r²SCAN gives AuIrS₂ in P2/c a r2SCAN gap without the coupling of 0.68 eV.
r²SCAN predicts that RbCaPO4 in P21/m has a r2SCAN gap without the coupling of 5.76 eV.
r²SCAN predicts that Ba2InAlO5 in P63/mmc has a r2SCAN gap without the coupling of 2.48 eV.
r²SCAN predicts that RbKTl₂Te₂ in P-3m1 has a r2SCAN gap without the coupling of 1.52 eV.
r²SCAN gives P₂N₆H₁₀S in P2₁/c a r2SCAN gap without the coupling of 4.83 eV.
r²SCAN gives NaTlAl2Cl8 in R-3 a r2SCAN gap without the coupling of 5.86 eV.
r²SCAN gives Y₂Te₄O₁₁ in C2/c a r2SCAN gap without the coupling of 3.82 eV.
r²SCAN gives TlCu₃S₂ in C2/m a r2SCAN gap without the coupling of 0.55 eV.